| compound | space group | system | method | remark | result |
|---|---|---|---|---|---|
| amorphous In-Ga-O with In:Ga = 1:2 | - | O atom (bonded to 2 In and 1 Ga; 2.99 Å from the defect) at an O vacancy with one H 4.3 Å away (charge +1; as H on metal; the missing O was bonded to 1 In and 2 Ga; the metals nearest to the vacant site are Ga at 1.9 Å, In at 2.0 Å, Ga at 2.3 Å, In at 2.9 Å and Ga at 3.5 Å) | LAK on r2SCAN geometries | such values missed their lab check; a learned potential made the glass | ¹⁷O quadrupolar coupling constant C_Q 4.85 MHz |
| an extra Ti atom in hydrogenated amorphous silicon nitride (SiN:H) with 20% H | - | Fermi level at mid-gap | DD-PBE0 on r2SCAN geometries | not checked against measurements; the glass is a bond-switching model; no lower charge was tried | thermodynamically stable charge state 1 e |
| breaking of the Sn-O bond in a cluster model of SnO2, Sn(OH)3-OSn(OH)3, on reaction with H3PO4 in the aqueous phase | - | 6 additional explicit water molecules, 1 M etchant, pathway in which the metal first binds the incoming group | ωB97M-V/C-PCM//B3LYP-D4 | this method missed its lab check; includes the metal's uptake of water; the metal may hold too few waters; forms with a further bridge, which can be much lower, were left out | free energy of the pre-reaction complex with respect to the isolated reactants at 25 °C -121.5 kJ mol⁻¹; ΔG_TS1 relative to the sum of the isolated reactants (Sn–O bond making, T = 25 °C) -83.8 kJ mol⁻¹; ΔG of the intermediate vs. separated reactants (bond intact, new ligand other than H2O on the metal, 25 °C) -133.7 kJ mol⁻¹; Gibbs energy of the second transition state relative to the separated reactants, Sn–O forms and Sn–O breaks, 25 °C -72.9 kJ mol⁻¹; product-complex free energy at 25 °C, referenced to the free reactants -102.0 kJ mol⁻¹ |
| SiO2 on (11-20)-oriented SiC (4H polytype) | - | O atom (bonded to 1 C at 1.47 Å and 1 Si at 1.65 Å with an angle of 111°; 2.1 Å from the defect's centre; 0.5 Å into the amorphous SiO2 from the interface) at an O vacancy (charge +2; 0.6 Å into the amorphous SiO2 from the interface) in a stack | r2SCAN ΔSCF on HSE06 geometries | atoms' shifts narrowly missed their lab check; one small model of the interface | O 1s core-level shift (CLS) referenced to the same atom in the defect-free cell 1.94 eV |
| ordered Hf0.5Zr0.5O2 | Pc | complex of an O vacancy defect and a La-on-Hf substitution (Vac_O–La_Hf), polar orthorhombic phase, Hf and Zr in alternate (001) planes, charge -2, spin 1/2, on the O site with 2 Hf and 1 Zr at a mean 2.11 Å, about C1 symmetry, nucleus: Zr with 7 O at 2.04 to 2.33 Å, 6.19 Å from the atom with the most spin | PBEsol on HSE06 geometries | not checked against measurements | quadrupole interaction constant eQV_zz/h for zirconium-91 35.3 MHz |
| Langmuir–Hinshelwood step H2O* + Cl* → HCl* + OH* on the (321) surface of Mo precovered with 7.2 Cl per nm² | - | 1.11 nm² surface supercell | harmonic transition-state theory on optB88-vdW//rev-vdW-DF2 | the same calculation in rev-vdW-DF2 missed its lab check on clean surfaces' barriers | log10 k_fwd (s⁻¹ per site, unit coverages) at 200 °C 4.9; log10 k_fwd (s⁻¹ per site, unit coverages) at 300 °C 6.2; log10 k_fwd (s⁻¹ per site, unit coverages) at 400 °C 7.2; 300 °C reverse rate constant per site at unit coverages, log10(k/s⁻¹) 9.9 |
| Co | P63/mmc | step along [-12-10] on the (10-10) surface, unreconstructed, terrace ending in a close pair of planes, one layer high, from the vicinal (20-21) surface with terraces 7.9 Å wide, second lowest-energy edge termination in PBEsol, whose least coordinated atom is Co with 6 neighbours | PBEsol | - | step relaxation energy per period (unrelaxed minus relaxed) 126 meV; excess broken bonds over the flat terrace per repeat unit of the step edge (bond length ≤ 2.92 Å) 3; unit cell length along the step edge 2.45 Å; height of the surface step 2.13 Å |
| TiN | Fm-3m | B step (close-packed, with a triangular microfacet) on the Ti-ended (111) surface, unreconstructed, one layer high | PBEsol | the same calculation in r2SCAN+rVV10 missed its lab check; the unreconstructed terrace may be unstable against steps | step formation energy β per unit length extrapolated to infinite terrace width from 6.0–13.8 Å wide terraces -184.9 meV/Å |
| hydroxylated m-HfO2(-111) (2.3 terminal OH, 2.3 bridging OH and 2.3 H2O per nm²) | - | reaction O-H* + AlMe2(OiPr) → O-AlMe(OiPr)* + CH4 (first ligand exchange), surface cell area 1.31 nm² | HSE06-D3(BJ)//r2SCAN+rVV10 | not checked against measurements | energy change on going from the separated reactants to the separated products -4.01 eV; reaction energy from separated reactants to separated products, best site found -4.03 eV; energy of reaction from isolated reactants to adsorbed products, before any product desorbs -4.29 eV; desorption energy of the gas-phase product 0.27 eV |
| zinc-blende Si0.5Ge0.5 | - | complex of an interstitial H atom and a C-on-Si substitution (H_i–C_Si), ordered alloy, total magnetic moment 1 μB for q = 0 and 0 μB for q = -1, metastable configuration for q = -1 | HISS | the same atoms are lower as another defect; from an extrapolated curve; such barriers missed their lab check, and real ones can be far lower | classical barrier for hole capture at charge state -1 (configuration-coordinate diagram) 0.78 eV |
| α-cristobalite SiO2(101) with a single-silanol density of 4.9 nm⁻² | - | reaction O-GaMe2* + iPrOH → O-GaMe(OiPr)* + CH4 (co-reactant's ligand exchange; following O-H* + GaMe3 → O-GaMe2* + CH4; the grafted Ga is bonded to one O and one OH of the surface), 1.63 nm² surface cell | HSE06-D3(BJ)//r2SCAN+rVV10 | - | calculated energy gap of the unreacted thin slab including surface states 6.05 eV; highest occupied level of the slab relative to the vacuum level before the reaction -7.37 eV; slab LUMO energy relative to vacuum before the reaction step -1.32 eV; calculated gap between the highest occupied and lowest unoccupied levels of the thin slab at the transition state (surface states included) 6.76 eV; calculated thin-slab E_g including surface states after reaction and desorption of any gaseous byproduct 6.59 eV; position of the slab's highest filled level on the vacuum scale following the reaction and release of any volatile product -7.65 eV |
| 6-coordinate surface site on α-AlF3(01-12) | - | reaction Al(NMe2)* + F* + Ga(NMe2)3(g) → Al(NMe2)2* + GaF(NMe2)2(g) at a top Al atom (originally bonded to 6 F), surface unit cell of 1.92 nm² | RPBE//r2SCAN+rVV10 | not checked against measurements; a state may be metastable | reaction energy of the ligand's uptake 1.28 eV |
| MgZnSe2 | P-4m2 | Sb on Zn's site, an ordered alloy | DD-RSH-CAM | - | closest antimony–selenium distance, charge state +3 2.50 Å; Sb displacement from the ideal lattice site, charge state +3 0.01 Å; closest antimony–selenium distance, charge state +2 2.63 Å; Sb displacement from the ideal lattice site, charge state +2 0.01 Å; closest antimony–selenium distance, charge state +1 2.73 Å; Sb displacement from the ideal lattice site, charge state +1 0.02 Å |
| unpassivated (110) face of rutile-structured SnO2 | - | ordered monolayer of the alcohol C18H38O (R-OH → RO* + H*, R = octadecyl, H* on a surface anion), areal density 4.66 nm⁻², 2-molecule supercell | BEEF-vdW on rev-vdW-DF2 geometries | this kind of calculation missed its lab check; sensitive to the slab's thickness; such changes were mostly too negative; protons moved, so the layer isn't quite the equation's product | surface-dipole contribution to the work function change on coating (vacuum-level step, no band bending) -2.12 eV |
| amorphous In-Zn-O with In:Zn = 5:1 | - | interstitial H (charge 0; as H on metal; nearest metals Zn at 1.8 Å, In at 2.2 Å, In at 2.8 Å, In at 3.0 Å and Zn at 3.1 Å) | HSE06 | not checked against measurements; a learned potential made the glass; the structure isn't a minimum in HSE06 | −U/2 with U = E(q+1) + E(q−1) − 2E(q), positive if this form is never stable, counting only the hydride at -1 2.38 eV |
| amorphous In-Ga-O with In:Ga = 2:1 | - | O atom (bonded to 3 In and 1 Ga at 1.90 to 2.65 Å), no defects, quench #8 | r2SCAN | such values missed their lab check; a learned potential made the glass; the sign means little, as η is near 1 | ¹⁷O quadrupolar coupling constant C_Q 2.43 MHz; asymmetry parameter of the nuclear quadrupole interaction 0.93 |
| magnesia | - | complex of a Mg vacancy defect and a N-on-O substitution (Vac_Mg–N_O), charge 0, spin 1/2, about Cs symmetry, nucleus: Mg with 5 O at 2.03 to 2.16 Å and 1 N at 2.21 Å, 2.21 Å from the atom with the most spin, mean of 2 alike | PBEsol on HSE06 geometries | this charge is never the stable one; the isotropic part lacks core polarization | A_iso(²⁵Mg) 2.65 MHz; b(²⁵Mg) = (A∥ − a)/2 -0.15 MHz |
| Ta₁ on 1.5% biaxially strained (tensile) monolayer WSe2 | - | - | HSE06+D3(BJ)//r2SCAN+rVV10 | the same calculation in r2SCAN+rVV10 missed its lab check on metal adatoms; the adatom is metastable, as it's lower once it enters or rearranges the surface | atomic adsorption energy with respect to the isolated atom (negative means binding) -2.051 eV |
| α-gallia | R-3c | Mn-on-Ga substitution (Mn_Ga), charge state +1, 3 unpaired electrons, free-carrier scattering neglected, defect concentration 1 × 10²⁰ cm⁻³, T = 300 K, RTA | HSE06 (partly with r2SCAN force constants) + T-matrix and Boltzmann transport | the same calculation in r2SCAN missed its lab check on dopants that give free carriers; the defect's scattering is probably a little low; leaves out scattering by the defect's spin or reorientation | frequency at which the cumulative κ_L reaches 50% of its total 2.6 THz; phonon MFP Λ at κ_cum/κ_L = 50% 60 nm |
| niobium mononitride | P-6m2 | C bound to the Nb vacancy | RPBE on rescaled r2SCAN geometries | not checked against measurements | base-10 logarithm of the number of vacancies per host atom needed to bind half of the carbon atoms at 100 °C -27.1; base-10 logarithm of the number of vacancies per host atom needed to bind half of the carbon atoms at 400 °C -15.1; base-10 logarithm of the number of vacancies per host atom needed to bind half of the carbon atoms at 800 °C -9.6 |
| CHCCHCHC* → CCHCHCC* + H* on Al/Cu-terminated η2-CuAl(001) (axes b < c < a) | - | - | rev-vdW-DF2 | - | transition-state C–H bond length for the bond being broken 1.55 Å; magnitude of the imaginary vibrational wavenumber at the saddle point, slab kept rigid 1017 cm^-1; net QTAIM charge on the adsorbate in the transition state -3.00 e; ZPVE correction to the forward barrier height -0.18 eV |
| amorphous Ga-Zn-O with Ga:Zn = 1:2 | - | Ga atom (bonded to 4 O at 1.81 to 1.88 Å), no defects, quench #5 | r2SCAN | such values missed their lab check; a learned potential made the glass | quadrupole interaction constant C_Q of the ⁷¹Ga nucleus -11.5 MHz; asymmetry parameter of the nuclear quadrupole interaction 0.89 |
| aluminum nitride | - | Fe-on-Al substitution (Fe_Al), μ_tot(q = 0) = 5 μB, μ_tot(q = -1) = 4 μB | r2SCAN | - | configuration-coordinate difference ΔQ between the q = 0 and q = -1 equilibrium geometries 0.75 amu^½ Å; maximum ionic displacement between the 0 and -1 charge states 0.09 Å |
| clean Cu(111) | - | reaction Ta(NMe2)5 → Ta(NMe2)4* + NMe2* (dissociative adsorption), surface cell area 0.88 nm² | RPBE//r2SCAN+rVV10 | r2SCAN+rVV10 missed its lab check on barriers; crowded by its periodic images | forward reaction barrier from the adsorbed state 2.53 eV; apparent activation energy (TS relative to the separated reactants) 3.31 eV; backward reaction barrier 1.04 eV; energetic span of the reaction path (largest rise from any state to a later one) 3.31 eV |